First-principles data

bare (010) β-Ga₂O₃, surface Ga atom (bonded to 4 O; 0.7 Å below the adsorbate-free surface's top heavy atom) beside reacted AsH3 (split into AsH2 (on Ga) and H (on O)), surface concentration Γ = 0.73 nm⁻² / r2SCAN ΔSCF on r2SCAN+rVV10 geometries (remark: its lab check passed, but had no case like this; the surface is metastable, as it has a lower form; other products may be lower) / ΔBE(Ga 2p3/2) vs. the substrate peak: 0.95 eV / Ga 2p3/2 XPS shift due to initial-state effects, measured from the substrate's own peak: 0.95 eV / final-state (screening) contribution to the Ga 2p3/2 binding energy shift from the substrate line: 0.00 eV